First-principles data

| Formula | System | Functional | Remark | Result |
|---|---|---|---|---|
| freestanding Hf₀.₅Zr₀.₅O₂ membrane with (110) faces and 7 cation layers, derived from the tetragonal P42/nmc polymorph | indices based on a 3.6 × 3.6 × 5.2 Å unit cell, layered Hf/Zr ordering, bare surfaces | r2SCAN+rVV10 | not checked against measurements; the film left that phase as it relaxed, and what it became depends on the search | effective coordination number in cation layer 1, counted from the surface with the higher vacuum level 4.7; effective coordination number in cation layer 2, counted from the surface with the higher vacuum level 5.8; effective coordination number in cation layer 3, counted from the surface with the higher vacuum level 6.4; effective coordination number in cation layer 4, counted from the surface with the higher vacuum level 6.5; effective coordination number in cation layer 5, counted from the surface with the higher vacuum level 6.5; effective coordination number in cation layer 6, counted from the surface with the higher vacuum level 6.3 |
| polar o-phase (Pca21) HfO₂ (011) film with 8 layers of metal ions and vacuum on both sides | c-axis polarization, 1 H₂O added to each side of the slab, in-plane cell area 37 Å² | r2SCAN+rVV10 | not checked against measurements | effective coordination number (ECoN) of cation layer 1 from the positive polar face 5.8; effective coordination number (ECoN) of cation layer 2 from the positive polar face 6.9; effective coordination number (ECoN) of cation layer 3 from the positive polar face 6.4; effective coordination number (ECoN) of cation layer 4 from the positive polar face 6.5; effective coordination number (ECoN) of cation layer 5 from the positive polar face 6.4; effective coordination number (ECoN) of cation layer 6 from the positive polar face 6.6 |
| polar o-phase (Pca21) ZrO₂ (011) film with 5 layers of metal ions and vacuum on both sides | polar axis [001], no adsorbates | r2SCAN+rVV10 | not checked against measurements; it may have no barrier to the lower form; only metastable | effective coordination number (ECoN) of cation layer 1 from the positive polar face 5.3; effective coordination number (ECoN) of cation layer 2 from the positive polar face 6.7; effective coordination number (ECoN) of cation layer 3 from the positive polar face 6.3; effective coordination number (ECoN) of cation layer 4 from the positive polar face 6.3; effective coordination number (ECoN) of cation layer 5 from the positive polar face 5.3 |